Calculated properties

Within r2SCAN molecular dynamics, one impact of a neutral 8 eV He atom on pristine W(100) (incident along the normal, on a line that passes 1.41 Å from W at the top and 1.74 Å from W at the top, slab at 0 K) (remark: the total energy wasn't well conserved; the error in the total energy is over a tenth of the energy lost; one trajectory, not a mean) is found to have a kinetic energy of the atoms that stay (at the run's end, after 115 fs) of 0.34 eV, a gain in potential energy (at the run's end, after 115 fs) of 0.30 eV and an energy carried off by the damping that stands for the surrounding solid (at the run's end, after 115 fs) of 0.03 eV.
the gas-phase ion-pair formation e⁻ + CFI3 → CI3⁺ + F⁻ + e⁻ was studied in r2SCAN-D4//ωB97X-D3(BJ) (remark: not checked against measurements), where its thermochemical threshold energy at 0 K equals 8.26 eV.
Within dielectric-dependent range-separated hybrid r2SCAN, free-standing monolayer 2H-MoTe2 with V replacing Mo beside a missing Te atom (remark: such values missed their lab check) is found to have a transition level above valence band (+1/0) of 0.21 eV, a transition level below conduction band (+1/0) of 1.70 eV, a transition level relative to the vacuum level (+1/0) of -5.19 eV, a transition level above valence band (0/-1) of 0.99 eV, a transition level below conduction band (0/-1) of 0.91 eV and a transition level relative to the vacuum level (0/-1) of -4.41 eV.
Within ωB97X-D3(BJ), gaseous ZrF3 (name: zirconium trifluoride) is found to have a Hirshfeld charge on the Zr atom of 0.85 e, a Hirshfeld charge on each F atom of -0.28 e, a Hirshfeld spin population on the Zr atom of 0.97 and a Hirshfeld spin population on each F atom of 0.01.
O2 on unpassivated InP(110) (coverage 0.68 × 10¹⁴ cm⁻², molecular state) was studied in r2SCAN+rVV10 (remark: a bond of the surface opens), where its deformation energy of the surface equals 1.81 eV, its deformation energy of the adsorbate equals 2.25 eV, its interaction energy of the deformed adsorbate and surface equals -5.21 eV, its nonlocal dispersion term of the adsorption energy equals -0.10 eV, its zero-point energy change on adsorption equals 0.03 eV and its highest harmonic wavenumber of the adsorbate equals 723 cm-1.
An O atom (bonded to 2 In and 2 Zn; 2.62 Å from the defect) at interstitial H (charge -1; as a hydroxyl; nearest metals Zn at 2.4 Å, Zn at 2.5 Å, Zn at 2.5 Å, Zn at 2.5 Å and Zn at 2.6 Å) in In-Zn-O in the amorphous phase (In:Zn at. ratio 1:5) was studied in DFT (r2SCAN) (remark: such values missed their lab check; a learned potential made the glass; it may ionize in a larger cell; metals trap two of the electrons, and in HSE06 such forms are almost never as stable as charge +1), where its quadrupole coupling C_Q of ¹⁷O equals 3.48 MHz and its field-gradient asymmetry η equals 0.46.
Within PBE0-D3(BJ), gaseous WHBr5 is found to have a W-H distance (centre to ligand) of 1.650 Å, a shortest W-Br distance (centre to ligand) of 2.389 Å, a longest W-Br distance (centre to ligand) of 2.514 Å, an intrinsic atomic orbital charge on the central W of 1.00 e and a Bader charge on the central W of 2.02 e.
Within optB88-vdW//rev-vdW-DF2, CHCHCHCHCHCH adsorbed on Mo(110) (remark: the same calculation in rev-vdW-DF2 missed its lab check) is found to have a formation energy (against CH4(g) and H2(g)) of 3.86 eV.
A Ni substitutional on Si in 4H-silicon carbide (4H polytype, charge +1, spin 1/2, on the hexagonal site of Si, about Cs symmetry, nucleus: Ni with 4 C at 1.92 to 1.94 Å, part of the defect and with the most spin) was studied in hybrid DFT (HSE06) (remark: transition-metal guests' couplings missed their lab check; much of the isotropic part may be the PAW potential's error; the orbital term is left out, and may be large), where its isotropic ⁶¹Ni hyperfine coupling a equals 34.3 MHz.
Within r2SCAN+rVV10, the reaction PH3 → PH2* + H* (with the H going to the surface's O) on a-HfO2 (6.7 OH/nm²) (lateral cell area: 1.19 nm²) (remark: not checked against measurements; one patch of a glass that a learned potential made; other bonds change too) is found to have a reaction energy (from the separated reactants to the adsorbed products, with the surface annealed) of -0.02 eV.
Within rev-vdW-DF2//r2SCAN+rVV10, the etch step *Rh + *F → RhF(g) (the Rh is an adatom, and takes F from the terrace) on Rh(111) with 1.0×10¹⁴ cm⁻² F adsorbed on the terrace (lateral cell area of 0.99 nm²) (remark: not checked against measurements; its electronic state is in doubt; r2SCAN+rVV10's magnetism here may be an artefact; the saddle may be that of another motion) is found to have an activation barrier of 0.11 eV and a reverse barrier (from the adsorbed products) of 0.25 eV.
gaseous Fe(dmbd)(CO)2 (name: dicarbonyl(2,3-dimethylbutadiene)iron) was studied in ωB97X-D3(BJ) (remark: a ground state's spin is unsure), where its highest Hirshfeld spin population on one carbonyl ligand equals 0.06.